Computed values

At the r2SCAN level, TlInCd2F4Cl2 [I4mm, no. 107] (at 1 GPa) shows a volume of 21 Å³ per atom.

At the PET-OMAD-S (machine-learned potential) level, KBaYWO6 [F-43m, no. 216] shows a volume of 14 Å³ per atom.